Calculated properties

Task: estimate the r2SCAN result for a Zn atom (bonded to 4 O; 3.44 Å from the defect) at interstitial H (charge -1; as H on metal; nearest metals In at 1.8 Å, In at 1.9 Å, Ga at 3.1 Å, Ga at 3.2 Å and Zn at 3.4 Å) in amorphous InGaZnO₄ (remark: such values missed their lab check; a learned potential made the glass; usually not the lowest form at this charge; includes a lasting rearrangement of the glass; the sign means little, as η is near 1).
Answer: ⁶⁷Zn quadrupolar coupling constant C_Q 25.5 MHz and quadrupolar asymmetry parameter η_Q 0.97

Task: estimate the LAK on r2SCAN geometries result for an In atom (bonded to 4 O; to 5 O without the defect; 2.19 Å from the defect) at an O vacancy holding one H (charge -1; as H on metal; the missing O was bonded to 3 In; nearest metals In at 1.8 Å, In at 1.9 Å, In at 2.2 Å, In at 3.5 Å and In at 3.5 Å) in amorphous In2O3 (remark: such values missed their lab check, which had only other elements; a learned potential made the glass; it may ionize in a larger cell; metals trap two of the electrons, and in HSE06 such forms are almost never as stable as charge +1).
Answer: QCC C_Q for In-115 -365 MHz

Task: estimate the r2SCAN+rVV10 on rescaled rev-vdW-DF2 geometries result for the TaSi₂(10-12) slab with one F atom substituted at the Ta site 4.2 Å below its Si-terminated surface (fluorine relaxes away from the ideal site) (remark: the same calculation in rev-vdW-DF2 missed its lab check on pure metals).
Answer: E_sub (F from HF(g) − ½H₂(g), Ta to Ta(s)) 4.53 eV

Task: estimate the PBEsol with spin-orbit coupling result for single-layer Ga₂S₃ with an α-In₂Se₃-type structure (-1% equibiaxial strain, relaxation seeded with a polar structure, top/bottom metal coordination 6/4) (remark: not checked against measurements).
Answer: calculated band gap 1.72 eV